Calculated properties

PBEsol predicts that Al4RuCo5WTi (space group Pmmm, #47) has a magnetic moment of 0.20 Bohr magnetons per atom.
MS-PBEl predicts that the (001) surface plane of AlFe (space group Imma, #74) (16.3 Å thick film) has a magnetic moment of 1.07 Bohr magnetons per atom.
optPBE-vdW gives Cu2CeLiP2 (space group P-3m1, #164) a magnetic moment of 0.14 Bohr magnetons per atom.
LDA gives the (001) surface plane of RuU2C2 (space group I4/mmm, #139) (18.5 Å thick film) a magnetic moment of 0.14 Bohr magnetons per atom.